Calculated properties

LDA gives the (0 1 0) surface plane of sodium bismuth oxide Na3BiO4 in P2/c, no. 13 (13.4 Å thick) an electron affinity of 4.02 eV.
PBEsol predicts that antimony replacing phosphorus (Sb(P)) in barium gold phosphide BaAu2P4 in Fddd, no. 70 (1 in every 16 substituted) has a computed widest band gap in the vicinity of the Fermi level of 0.224 eV and a computed highest occupied to lowest unoccupied eigenvalue gap of 0.224 eV.
v2-sregTM predicts that magnesium replacing scandium (Mg(Sc)) (next to 12 Al, 1 Hf and 3 Sc) in Sc-Hf-Al compound Sc3HfAl8 in R3m, no. 160 (1 in every 12 substituted) has an electronic density of states near the Fermi level (within about 0.4 eV) of 0.492 states/eV per atom.
PBEsol gives copper replacing nickel (Cu(Ni)) (site 2 of 7) in palladium nickel germanide PdNi7Ge4 in Pm, no. 6 (1 in every 14 substituted) an energy of substitution of 0.64 eV.
r²SCAN gives ordered In0.5Al0.5Se in C2/c, no. 15 a directionally averaged hole effective mass (harmonic mean) of 0.478 m0.
HSE06 predicts that the (11-20) surface of PbSnSSe in R3m (6.3 Å film) has an average nearest-neighbour interatomic distance of 2.636 Å, a geometric slab thickness excluding atomic radii of 4.117 Å and a closest atom–atom distance of 2.396 Å.
rev-vdW-DF2 predicts that the (100) surface of LuCu2Si2 in I4/mmm (5.8 Å film) (remark: doubtful: it includes the strain energy of another functional's geometry) has a surface formation energy of 1.85 J m-2.
PBEsol gives chalcopyrite ZnGeSb2 in I-42d, no. 122 a B_0 of 52 GPa.
PBEsol gives the (100) surface of NbSiC2 in Pmn21 (7.9 Å film) a surface formation energy of 2.05 J m-2.
HSE06 gives the (1 1 0) surface plane of barium phosphide Ba2P in Fd-3m, no. 227 (11.6 Å thick) (remark: doubtful: it includes the strain energy of another functional's geometry) a surface formation energy of 0.48 J m-2.
r²SCAN predicts that the C49 TiSi2 (1 1 0) surface (6.8 Å thick) (remark: doubtful) has an electronic density of states near the Fermi level (within about 0.2 eV) of 0.520 states/eV per atom.
PBEsol gives palladium replacing rhodium (Pd(Rh)) in W-Rh compound WRh3 in P6_3/mmc, no. 194 (1 in every 18 substituted) (remark: doubtful: the average over energy may be far from the value at the Fermi level itself, and can even change the other way) an electronic density of states near the Fermi level (within about 0.4 eV) of 0.708 states/eV per atom.